InGa2P3 (Cm), +1.5% uniaxial strain along [100] by GGA-PBE → hole effective mass mh* harmonically averaged over directions 0.244 m_e
YScInN3 (P3m1) by PET-OMAD-S (machine-learned potential) → minimum optical phonon frequency ω_min at the Γ point (imaginary modes negative) 106.8 cm-1